DFT results

WC gives Au8TaSc (space group #83) (remark: doubtful) an alloy formation enthalpy from the I4/m parent compounds TaAu4 and ScAu4 of -25.75 meV/atom.